DFT results

We ran r2SCAN on HSE06 geometries on an arsenic–phosphorus defect pair (AsSi–PSi) in alpha-quartz SiO2 (charge +1, spin 1/2, about C1 symmetry, nucleus: O with 1 Si at 1.65 Å and 1 As at 1.78 Å, 1.78 Å from the atom with the most spin) (remark: this charge is never the stable one; in a test radical the isotropic part was over 25% off the all-electron value) and found that its isotropic part of the ¹⁷O hyperfine tensor is -73.6 MHz and its anisotropic ¹⁷O hyperfine coupling constant b (A∥ = a + 2b) is -43.0 MHz.
We ran r2SCAN on HSE06 geometries on P on O's site in monoclinic HfO2 in P21/c (charge 0, spin 1/2, on the O site with 3 Hf at a mean 2.08 Å, about C1 symmetry, nucleus: O with 3 Hf at 2.06 to 2.17 Å, 2.59 Å from the atom with the most spin) (remark: this charge is never the stable one; in a test radical the isotropic part was over 25% off the all-electron value) and found that its isotropic part of the ¹⁷O hyperfine tensor is -15.1 MHz and its anisotropic ¹⁷O hyperfine coupling constant b (A∥ = a + 2b) is -6.21 MHz.